Q³ α-cristobalite SiO<sub>2</sub>(101) surface (4.9 SiOH nm⁻²), band of the Si-O stretch of OH bonded to Si (mixed with the motion of the slab's own bonds; the higher in wavenumber of 2 such; one mode per cell) at the reacting site before the step O-MoCl4* + H2O → O-MoCl3(OH)* + HCl (earlier: MoCl5 binds at O-H and loses Cl as HCl), in-plane cell area of 1.6 nm²
functional: r2SCAN+rVV10
remark: not checked against measurements
infrared intensity I<sub>⊥</sub> (per cell, field perpendicular to the surface plane): 150 km/mol